DFT results

formula; space group; method; calculated direct QP gap (G₀W₀+SOC) [eV]; calculated minimum direct gap minus fundamental gap from G0W0 with spin-orbit coupling [eV]
Cd1 Mg4 Te5; P3m1; G0W0@r2SCAN (with r2SCAN's spin-orbit coupling added); 2.74; 0.00
Zr2TiO6; P42/mnm; G0W0@r2SCAN (with r2SCAN's spin-orbit coupling added); 4.53; 0.06